Si(111), with one H on each top Si atom, etch step (*Si)3SiI + HI(g) → (*Si)2SiI2 + *SiH (HI breaking the Si-Si back bond), 1.15 nm² cell
functional: transition-state theory on HSE06-D3(BJ)//r2SCAN+rVV10 with a CCSD(T) cluster correction
remark: r2SCAN+rVV10 missed its lab check on barriers
base-10 logarithm of the reaction rate in s⁻¹ per unoccupied site, starting from the gaseous reactant at 1 Torr and 25 °C: -32.7
base-10 logarithm of the reaction rate in s⁻¹ per unoccupied site, starting from the gaseous reactant at 1 Torr and 250 °C: -17.4
base-10 logarithm of the reaction rate in s⁻¹ per unoccupied site, starting from the gaseous reactant at 1 Torr and 600 °C: -9.2
log10 of the rate constant in s⁻¹ for reaction from the adsorbed state at 25 °C: -26.2
log10 of the rate constant in s⁻¹ for reaction from the adsorbed state at 250 °C: -9.7

cobalt aluminide (Pm-3m, cubic), Ar interstitial migration, in a 1 bar argon atmosphere, treated as a dilute solid solution with no compound phases
functional: RPBE + harmonic transition-state theory on rescaled r2SCAN geometries and vibrations
remark: not checked against measurements; run without spin, though r2SCAN would give the crystal moments; the small cell strains the interstitial, raising its energy; the small cell strains the saddle, raising its energy
log10 permeability in atoms/(m·s) at 100 °C: -167.0
log10 permeability in atoms/(m·s) at 400 °C: -85.7
log10 permeability in atoms/(m·s) at 800 °C: -48.0

monoclinic hafnium oxide (P2_1/c, monoclinic), Bi_{Hf}, charge 0, spin 1/2, about C1 symmetry, nucleus: O with 2 Hf at 2.03 to 2.11 Å and 1 Bi at 2.13 Å, 2.13 Å from the atom with the most spin
functional: PBEsol on HSE06 geometries
remark: this charge is never the stable one
isotropic ¹⁷O hyperfine constant A_iso: -36.3 MHz
anisotropic part b of the ¹⁷O hyperfine interaction (A∥ = a_iso + 2b): -15.9 MHz
¹⁷O quadrupole coupling constant: -3.67 MHz
site spin magnetisation (Voronoi-cell integration): 0.099 electrons

wurtzite aluminum nitride, nearest-neighbor B_{Al}–B_{Al} pair, charge +1, spin 1/2, about C1 symmetry, nucleus: Al with 4 N at 1.87 to 1.94 Å, 1.94 Å from the atom with the most spin
functional: HSE06
²⁷Al C_Q: 5.52 MHz
η: 0.53
site spin magnetisation (Voronoi-cell integration): 0.000 electrons
net s-electron spin within the atom's projector augmented-wave sphere: -0.003 electrons
integrated p spin density inside the atomic PAW sphere: -0.005 electrons
integrated d spin density inside the atomic PAW sphere: 0.004 electrons